With r2SCAN, we obtain for PdPtIn2 (No. 164) a formation energy of -0.50 eV per atom.

Calculations on TlInSb2 (No. 122) with r2SCAN+rVV10 yield a formation energy of -0.03 eV per atom.

With HSE06, we obtain for Zn(N3)2 (No. 5) a formation energy of 0.47 eV per atom. In experiments on Zn(N3)2 (phase not stated), the formation enthalpy is 52 kcal/mol (298.15 K).

With r2SCAN+rVV10, we obtain for LiSiAsSe (No. 29) a formation energy of -0.67 eV per atom.

With r2SCAN, we obtain for KBa3Si5B7O24 (No. 143) a formation energy of -2.90 eV per atom.

With r2SCAN, we obtain for LuHf2TaC4 (R-3m) a formation energy of -0.86 eV per atom.

Calculations on Sm6WO12 (No. 148) with HSE06 yield a formation energy of -3.35 eV per atom. In experiments on Sm6WO12 (phase not stated), the formation enthalpy is -6508.6 kJ/mol, or -3.5504 eV/atom.

With r2SCAN+rVV10, we obtain for Cs5As3O10 (No. 19) a formation energy of -1.84 eV per atom.

With r2SCAN, we obtain for CuAl7Ta16O48 (No. 65) a formation energy of -3.01 eV per atom.

With HSEsol, we obtain for Mg25Al2O28 (C2/m) a formation energy of -2.88 eV per atom.

Calculations on Y3O4 (No. 63) with r2SCAN yield a formation energy of -3.55 eV per atom.

Calculations on Ca3NiMnO6 (No. 167) with r2SCAN+U yield a formation energy of -2.59 eV per atom.

With HSEsol, we obtain for Ba2Cu2ZnO2Te2 (No. 64) a formation energy of -1.49 eV per atom.

With r2SCAN, we obtain for BiNbO4 (No. 15) a formation energy of -2.29 eV per atom.

Calculations on Ti6Nb2C7 (No. 212) with r2SCAN yield a formation energy of -0.94 eV per atom.

With PBEsol, we obtain for NaYZr2N4 (R-3m) a formation energy of -1.57 eV per atom.

With r2SCAN, we obtain for TbMg2Ni (No. 63) a formation energy of -0.22 eV per atom.

Calculations on Y5CdSi6Te18 (No. 150) with r2SCAN+rVV10 yield a formation energy of -0.77 eV per atom.

With r2SCAN+rVV10, we obtain for Cs3Bi2Ta3O12 (C2/m) a formation energy of -2.45 eV per atom.

With r2SCAN+rVV10, we obtain for BiAs3O6 (No. 62) a formation energy of -1.31 eV per atom.

With r2SCAN, we obtain for Mn4AlBi2Sb2 (No. 84) a formation energy of -0.07 eV per atom.

With r2SCAN, we obtain for Y8H (P3m1) (no spin) a formation energy of -0.10 eV per atom.

With PBEsol, we obtain for Al2S3 (No. 60) a formation energy of -1.05 eV per atom. Experimentally, Al2S3 (P61) has a formation enthalpy of -724 kJ/mol (single crystal, 298 K).

With r2SCANh, we obtain for Zn8Ge6IrSbO24 (No. 2) a formation energy of -1.59 eV per atom.